## A15 AlMo3 (space group Pm-3n, #223), at 3 GPa
MACE-MPA-0 (machine-learned potential) results
average volume per atom: 15.2 Å^3/atom